Calculations on an In atom (neighbours O at 2.10, 2.12, 2.13 and 2.15 Å; nearest metal Ga at 3.08 Å; 2.22 Å from the defect) at an O vacancy holding one H (charge 0; as H on metal; the missing O was bonded to 2 In and 1 Ga; nearest metals In at 1.9 Å, Ga at 2.0 Å, In at 2.2 Å, Zn at 3.9 Å and Zn at 3.9 Å) in amorphous InGaZnO4 of low density (5.53 g/cm³) with LAK on r2SCAN geometries (remark: a learned potential made the glass; this form is never the stable one in HSE06) yield a s contribution to the local spin moment in the PAW sphere of 0.061 electrons, an on-site p spin magnetisation within the PAW radius of 0.054 electrons and a l = 2 spin population in the atom's PAW augmentation sphere of 0.009 electrons.